First-principles data

DFT (r2SCAN) predicts that Pt₄NiRu in Amm2, No. 38 has a calculated band gap of 0.00 eV.
DFT (r2SCAN) gives Sn₂Zn₂GeO₈(100) in C2/m, No. 12 (10.4 Å film) a calculated band gap of 2.42 eV.
DFT (PBEsol) gives RuGeSi(001) in P4/nmm, No. 129 (16.1 Å film) a calculated band gap of 0.00 eV.
DFT (r2SCAN) gives Sn₄AuPd₂(10-11) in R-3m, No. 166 (3.7 Å film) a calculated band gap of 0.00 eV.
HISS gives In₂ZnLaMg in I-4m2, No. 119 a calculated band gap of 0.00 eV.
hybrid DFT (HSE06) predicts that Ca₃Sr₇(100) in P-1, No. 2 (11.1 Å film) has a calculated band gap of 0.00 eV.
PBEsol+D3(BJ) predicts that rhombohedral CaC₆(10-10) (6.2 Å film) has a calculated band gap of 0.00 eV. Measurements on bulk CaC6 (R-3m) find a band gap of 0 eV (a metal, no gap).
hybrid DFT (HSE06) predicts that the (110) surface of HfTiMoPd in P4mm (4.6 Å film) has a calculated band gap of 0.00 eV.
hybrid DFT (HSE06) gives Pd₃MnMg₂(10-10) in P-3m1, No. 164 (7.6 Å film) (remark: not the ground state) a calculated band gap of 0.00 eV.
sX-LDA predicts that ZnCd₄Se₂Te₃(010) in Imm2, No. 44 (8.8 Å film) has a calculated band gap of 1.78 eV.
hybrid DFT (HSE06) gives RhMnP(001) in Pnma, No. 62 (10.5 Å film) a calculated band gap of 0.00 eV.
HISS+SOC gives a (110) film of InP (about 10 Å thick, with Sb for the outermost P) a calculated band gap of 0.94 eV.